[r2SCAN molecular dynamics] Si3N4, Si PKA, β-Si3N4 lattice, 182 atoms, T = 0 K, one run, 56.3 eV primary knock-on atom with 4 bonds to N, launched along [-0.23 -0.31 0.54 1] at 41° to the vector to a bonded neighbour, aimed to miss the N atom 3.8 Å ahead by 0.8 Å: potential energy relative to the perfect crystal at 3.44 fs = 6.92 eV, potential energy relative to the perfect crystal at 5.21 fs = 10.38 eV, potential energy relative to the perfect crystal at 7.74 fs = 10.84 eV, potential energy relative to the perfect crystal at 11.11 fs = 16.24 eV, potential energy relative to the perfect crystal at 16.32 fs = 30.87 eV, potential energy relative to the perfect crystal at 25.23 fs = 27.27 eV
[PBEsol on r2SCAN geometries] Si in Fd-3m, Si PKA, single 17.2 eV recoil along [1 0.31 -0.38] in a 144-atom cell at 0 K, 4-fold Si coordination, launched 56° from the vector to a bonded neighbour, initial line of flight passing 0.2 Å from the Si atom 4.5 Å ahead (remark: not checked against measurements): highest potential energy of any trajectory frame, referenced to the ideal crystal = 12.90 eV